Simulation summary

At the r2SCAN+rVV10 level, Pb adatom on free-standing 1L 1H-MoS$_{2}$ with one top-face S atom exchanged for O (initial adsorption site, atom arriving from below) shows a net atomic charge of Pb from Bader analysis of 0.36 e, a Hirshfeld moment on Pb of 1.32 Bohr magnetons, a net spin magnetization of 2 Bohr magnetons and a distance of closest approach between Pb and S atoms of 2.61 Å.